Calculated properties

r2SCAN+rVV10 predicts that Y5Sb4P (I4/mmm) has a D(EF) of 0.11 per eV per atom.